DFT results

Task: estimate the transition-state theory on ωB97M(2)//PBE0-D3(BJ) result for the gas-phase reaction WCp2H2 + HF → WCp2HF + H2 (remark: not checked against measurements; the barrier from the reactants' complex may be much higher).
Answer: log10 of the pseudo-first-order rate coefficient (s⁻¹) at 200 °C under 100 Pa of the co-reactant -15.7, log10 of the pseudo-first-order rate coefficient (s⁻¹) at 300 °C under 100 Pa of the co-reactant -12.4 and log10 of the pseudo-first-order rate coefficient (s⁻¹) at 400 °C under 100 Pa of the co-reactant -10.0

Q: What does harmonic transition-state theory on RPBE//rev-vdW-DF2 give for the reaction IrCp(CO)2* + O* → Ir(CO)2* + cyclo[CH(O)CHCHCHCH]* on Ir(211) (remark: a pose with a barely broken bond is lower; a much lower path may exist; only an estimate, as no saddle converged)?
A: The 200 °C forward rate constant per site at unit coverages, log10(k/s⁻¹) is -15.5, the 300 °C forward rate constant per site at unit coverages, log10(k/s⁻¹) is -10.6 and the 400 °C forward rate constant per site at unit coverages, log10(k/s⁻¹) is -7.1.

Task: estimate the r2SCAN+rVV10//rev-vdW-DF2 result for dissociation of adsorbed AlH(CH3)2 into Al(CH3)2* and H* on Al-terminated RuAl(100) (remark: this method puts whole depositions too far uphill).
Answer: ΔEr (each adsorbed species calculated separately) 1.06 eV

Q: What does ωB97X-D3(BJ) give for the transition state of the gas-phase reaction Hf(N(CH3)2)3Cp + SiH3NHSiH3 → Hf(N(SiH3)2)(N(CH3)2)3 + CpH (singlet path; second reactant: a molecular model of an imide bridge; surface modeled: silicon nitride)?
A: The breaking hafnium–carbon bond distance is 2.78 Å, the MBO of the breaking Hf–C bond is 0.64, the breaking hydrogen–nitrogen bond distance is 1.40 Å, the MBO of the breaking H–N bond is 0.27, the r_Hf–N (forming bond) is 2.22 Å and the Mayer bond order of the forming Hf-N bond is 0.57.

Q: What does LAK on r2SCAN+rVV10 geometries give for 2H-WS2 (space group P63/mmc) with Ta replacing 4.17% of the W atoms (7.7×10²⁰ cm⁻³) (bulk layered crystal, periodic array of neutral dopants, at the undoped r2SCAN+rVV10 lattice, no spin-orbit coupling) (remark: not checked against measurements)?
A: The ratio of free-hole concentration to dopant concentration is 1.

Q: What does LAK ΔSCF on r2SCAN geometries give for an O atom (of a hydroxyl; neighbours Zn at 2.05 Å (which has 4 O), Zn at 2.09 Å (4 O), Zn at 2.13 Å (5 O); H at 0.968 Å; 0.97 Å from the defect) at interstitial H (charge +1; as a hydroxyl; nearest metals Zn at 2.3 Å, Zn at 2.4 Å, Zn at 2.5 Å, Zn at 2.6 Å and Zn at 2.7 Å) in amorphous In-Zn oxide (In:Zn = 1:3) (remark: a learned potential made the glass; without the cell's charged background, about 0.2 eV higher per unit of positive charge)?
A: The O 1s XPS binding energy shift vs. the mean over O atoms in the defect-free film is 1.56 eV.

Task: estimate the optB88-vdW//r2SCAN+rVV10 result for MoO2Cl2 adsorbed on a full inhibitor layer of aniline (bound by aniline → C6H6N* + ½ H2; 4.5 per nm²) on clean TiN(100) (1.78 nm² cell) (remark: not checked against measurements; it binds more strongly between the inhibitors; its electronic state is in doubt).
Answer: energy of molecular adsorption, with negative values meaning bound -0.48 eV

Task: estimate the DFT (PBEsol) result for interstitial-site C at the 70° asymmetric boundary joining (10 -6 -4 1) and (8 -6 -2 -9) grain surfaces in Ru (hcp) (site ranked 29 of 94 from the most stable by a learned potential, 0.99 solute atoms per nm²) (remark: not checked against measurements).
Answer: energy change on moving the solute from its most stable site in bulk Ru to this site (negative if bound) -0.86 eV

Q: What does ωB97M-V//ωB97X-D3(BJ) give for the gas-phase dissociative ionization e⁻ + IrMeF3 → IrMeF2⁺ + F + 2 e⁻ (remark: not checked against measurements; a ground state's spin is unsure)?
A: The thermodynamic threshold energy at 0 K is 12.58 eV.

Q: What does HSE06-D3(BJ)//r2SCAN+rVV10 give for the reaction OH* + FC6H4NH2 → C6H5FN* + H2O on methylated a-SiO2 slab modeling SiOCH, bearing 2.8 Si-CH3 groups and 1.4 OH groups per nm² (1.45 nm² cell) (remark: r2SCAN+rVV10 missed its lab check on barriers; one patch of a glass that a learned potential made; the slab may have a lower form)?
A: The energy barrier with respect to the adsorbed state is 1.89 eV and the energy of the transition state with respect to the separated reactants is 0.84 eV.

Q: What does PBEsol on r2SCAN+rVV10 geometries give for an unsupported 2-cation-layer Hf0.5Zr0.5O2 (001) slab cleaved from the monoclinic P21/c phase (Hf and Zr in alternate planes, with 2 H2O taken up on each face per 27 Å² cell) (remark: the same calculation in r2SCAN+rVV10 missed its lab check)?
A: The surface energy (mean of both faces, relative to the crystal and free H2O at 0 K) is -0.12 J m-2 and the [E(slab + n H2O) − E(bare slab) − n E(H2O)]/n is -1.605 eV.

Q: What does DFT-LDA give for (Mg, Sb) co-doped rutile TiO2 with 1 Mg and 2 Sb on Ti sites in 8 formula units (lowest arrangement found, stress-free, space group Imm2, the ideal rutile cell's axes a ≤ b) (remark: the same calculation in r2SCAN+rVV10 missed its lab check; the cell is polar, so this may be a frozen ferroelectric's response; undoped rutile TiO2 comes out much too soft)?
A: The frequency of the soft mode polarized along a is 54 cm^-1, the soft-mode wavenumber along b is 54 cm^-1, the c-axis soft-mode frequency is 163 cm^-1, the soft-mode share of the a-axis lattice permittivity is 0.58, the soft-mode fraction of the ionic dielectric constant along b is 0.58 and the soft-mode fraction of the ionic dielectric constant along c is 0.13.

Q: What does rev-vdW-DF2//r2SCAN+rVV10 give for the etch reaction ZrF4(s) + C2H6(g) → ZrF3(C2H5)(g) + HF(g) of ZrF4 (bulk) (C2/c) (remark: only r2SCAN+rVV10 has a lab check's verdict)?
A: The overall reaction energy per atom removed is 4.27 eV.

Task: estimate the transition-state theory on optB88-vdW//r2SCAN+rVV10 result for the reaction CHO2* + H* → HCOOH at a full inhibitor layer of HCOOH (bound by HCOOH + OH* → CHO2* + H2O; 4.5 per nm²) on amorphous Al2O3 with 7.2×10¹⁴ OH/cm² (1.11 nm² cell) (remark: r2SCAN+rVV10 missed its lab check on layers' densities and losses; one patch of a glass that a learned potential made; other bonds change too; the slab has a lower form).
Answer: Arrhenius activation energy of the forward reaction at 250 °C 0.94 eV, log10 k_fwd (k_fwd in s⁻¹) at 250 °C 4.4, log10 of the backward rate constant (s⁻¹) at 250 °C 12.3, Arrhenius activation energy for desorption of the gaseous product at 250 °C 0.42 eV and 250 °C desorption rate constant of the gaseous product, as log10(k/s⁻¹) 12.5

Q: What does r2SCAN+rVV10 give for Sb5/W(110) (lowest form found, unreacted with the surface) (remark: this method missed its lab check)?
A: The Eb = [n E_adatom/slab − E_cluster/slab − (n − 1) E_slab]/n is -0.19 eV, the energy released per atom on forming the adsorbed cluster from free gas-phase atoms (positive if exothermic) is 4.74 eV and the E_frag (3 + 2 atoms, fragments adsorbed) is -0.22 eV.

Q: What does ωB97M-V//ωB97X-D3(BJ) give for gaseous WF3 (name: tungsten trifluoride) (remark: a ground state's spin is unsure)?
A: The E(anion, optimized) − E(anion, neutral geometry) is -0.02 eV.

Task: estimate the HSE06 ΔSCF result for an In atom (bonded to 5 O at 2.06 to 2.25 Å; 2.7 Å from the defect's centre; 0.3 Å into the amorphous InGaZnO4 from the interface) at an O vacancy with added H (charge +3; 0.4 Å into the amorphous InGaZnO4 from the interface) in a stack of bilayer model 2 of a-SiO2 on top of a-InGaZnO4 (remark: atoms' shifts narrowly missed their lab check; one small model of the interface; includes a wider rearrangement of the stack; atoms move off their sites; the passivant doesn't stay bonded at the defect).
Answer: In 3d binding energy shift relative to the average inside the defect-free amorphous InGaZnO4 1.61 eV

Q: What does HSE06 on r2SCAN geometries give for an H atom (of a hydroxyl; nearest O at 0.974 and 2.06 Å; its O has Ga at 1.88 Å (which has 4 O), Ga at 1.99 Å (5 O)) at an O vacancy holding two H (charge +2; as one H on metal and a hydroxyl; the missing O was bonded to 3 Ga; nearest metals Ga at 1.8 Å, Ga at 1.9 Å, Ga at 2.2 Å, Ga at 3.4 Å and Ga at 3.7 Å) in amorphous Ga-Zn oxide (Ga:Zn = 5:1) (remark: such values missed their lab check, which had only other elements; a learned potential made the glass)?
A: The quadrupolar coupling C_Q(²H) is 0.269 MHz and the asymmetry parameter of the nuclear quadrupole interaction is 0.06.

Task: estimate the r2SCAN+rVV10//rev-vdW-DF2 result for CH2CH2OH* on Cu(111) (remark: the same calculation in rev-vdW-DF2 missed its lab check).
Answer: formation energy w.r.t. CH4(g) + H2O(g) + H2(g) 2.16 eV

Task: estimate the ωB97M-V//ωB97X-D3(BJ) result for the gas-phase dissociative electron attachment e⁻ + PhEt → CH2Ph⁻ + CH3 (parent molecule: ethylbenzene) (remark: not checked against measurements).
Answer: thermodynamic threshold energy at 0 K 2.46 eV

Task: estimate the r2SCAN-D4//ωB97X-D3(BJ) result for the gas-phase dissociative ionization e⁻ + YCl3(OMe2) → YCl3⁺ + Me2O + 2 e⁻ (remark: not checked against measurements).
Answer: thermodynamic threshold energy at 0 K 11.71 eV

Task: estimate the ωB97M-V//ωB97X-D3(BJ) result for gaseous CHFBrI (name: bromofluoroiodomethane).
Answer: I 5p contribution to the orbital occupied by the extra electron in the fragmented anion 96 % and root-mean-square radius of the orbital occupied by the excess electron in the dissociated anion 1.7 Å

Q: What does HSE06 on r2SCAN geometries give for a Zn atom (bonded to 4 O; 3.58 Å from the defect) at interstitial H (charge -1; as H on metal; nearest metals Zn at 1.6 Å, Zn at 1.6 Å, Zn at 2.6 Å, Zn at 2.8 Å and Zn at 3.5 Å) in amorphous oxide of Ga and Zn in the atomic ratio 1:2 (remark: such values missed their lab check; a learned potential made the glass; usually not the lowest form at this charge; includes a lasting rearrangement of the glass)?
A: The ⁶⁷Zn quadrupole coupling constant (C_Q) is -23.1 MHz.

Task: estimate the rev-vdW-DF2//r2SCAN+rVV10 result for the reaction OH(surface) + HBr(g) → Br(surface) + H2O(g) on OH-terminated β-Ga2O3(010) (5.8 terminal and 5.8 bridging groups per nm²) after exchange of 2.9 OH groups per nm² for bromine (1.37 nm² cell) (remark: not checked against measurements).
Answer: average ΔE of reaction over the coverage range from zero to the present coverage -0.63 eV and interval-averaged reaction energy (coverage from 0.7/nm² to the current coverage) -0.63 eV

Q: What does PBE0-D3(BJ)//ωB97X-D3(BJ) give for the gas-phase dissociative electron attachment e⁻ + Mg(NH2)(OiPr) → Mg(OiPr)⁻ + NH2 (remark: not checked against measurements)?
A: The thermodynamic threshold energy at 0 K is 2.13 eV.

Task: estimate the r2SCAN-D4//ωB97X-D3(BJ) result for the gas-phase oxidative addition Pt(acac)2 + H2O → PtH(acac)2(OH) (acac: acetylacetonate) (remark: the same calculation in ωB97M-V missed its lab check on transition metals' reaction enthalpies; a species has a lower, rearranged form).
Answer: ΔrH(298 K) 72.8 kJ/mol

Task: estimate the ωB97M-V without VV10//ωB97X-D3(BJ) result for gaseous SnH(CF3) (name: hydrido(trifluoromethyl)tin).
Answer: permanent electric dipole moment 3.07 D

Task: estimate the RPBE ΔSCF on r2SCAN+rVV10 geometries result for a C atom (in C6H18HfN3; bonded to 3 H and N; C-N 1.45 Å) of the adsorbed product of the step Hf(NMe2)4 → Hf(NMe2)3* + NMe2* on bare Rh(111) (coverage 1.01 per nm²) (remark: its lab check passed, but had no case like this; the product may have lower forms; the hole is probably overscreened in this small cell).
Answer: C 1s core-electron binding energy (CEBE) from EF on a scale anchored to one measured line 285.61 eV

Task: estimate the LC-ωPBE-D3(BJ)/SMD//B3LYP-D4 result for aqueous-phase Si–O bond scission by H3PO4 + H3O⁺ in the SiO2 model cluster Si(OH)F2-OSiH3 (3 further explicit waters, etchant at 1 mol/L, its parts already together, associative path) (remark: this method missed its lab check).
Answer: ΔGRC relative to isolated reactants (T = 25 °C) 18.3 kJ/mol, relative Gibbs energy of TS1 (Si-O formation, 25 °C, separated reactants taken as zero) 36.3 kJ/mol, ΔG(INT1, adduct) at 25 °C relative to separated reactants 25.0 kJ/mol, TS2 free energy referenced to the free reactants (H-transfer step, T = 25 °C) 48.9 kJ/mol, Gibbs free energy change from the separated reactants to the second intermediate, an adduct, at 25 °C 49.2 kJ/mol and free energy at 25 °C of the third activated complex (cleavage of the Si-O bond) with the separated reactants taken as zero 55.8 kJ/mol

Q: What does RPBE//rev-vdW-DF2 give for the reaction Al(C2H5)(Cp)* → Al(C2H5)* + (Cp)* on Al/Rh-terminated RhAl(110)?
A: The activation energy (Ea) relative to the adsorbed reactant state is 0.18 eV.

Q: What does a collision-limit estimate on PBE0-D3(BJ) give for the gas-phase reaction HfEt → Hf + Et (remark: not checked against measurements; spin-orbit coupling is treated only roughly)?
A: The common logarithm of an upper bound on the high-pressure-limit rate constant in s⁻¹ at 200 °C is -8.5, the common logarithm of an upper bound on the high-pressure-limit rate constant in s⁻¹ at 300 °C is -4.2 and the common logarithm of an upper bound on the high-pressure-limit rate constant in s⁻¹ at 400 °C is -1.1.

Q: What does DFT (r2SCAN) give for a Ga atom (with a share of the trapped electrons; neighbours O at 1.87, 1.90 and 1.97 Å; nearest metal In at 2.65 Å; 1.51 Å from the defect) at an O vacancy (charge 0; the missing O was bonded to 1 In and 2 Ga; nearest metals Ga at 1.5 Å, In at 1.7 Å, Ga at 2.9 Å, In at 3.0 Å and Zn at 3.2 Å) in amorphous In-Ga-Zn oxide (In:Ga:Zn = 4:2:3) (remark: a learned potential made the glass)?
A: The Δns in the atomic sphere relative to the same atom without the defect is 0.09.